Computed values

With r2SCAN, we obtain for LuSF (R3̄m, #166) ([0001], [112̄0] shear strain component = +3.38%) a calculated smallest direct gap of 3.568 eV.
Calculations on GaBa₄ (I4/m, #87) with PBEsol yield a formation energy of -0.19 eV per atom.
Calculations on AlGa₂P₃ (Cm, #8) (at 2 GPa) with WC yield a hole mass (harmonic mean over directions) of 0.314 m_e.
With SevenNet-l3i5 (machine-learned potential), we obtain for Ir₇Ti₂ (Fmmm, #69) a lowest optical phonon at the zone centre (negative if imaginary) of -85.20 cm⁻¹.